## gallium phosphide [P-6m2]
PBE results
bulk modulus B0: 73 GPa
experiment: GaP (F-43m): bulk modulus = 89.3 GPa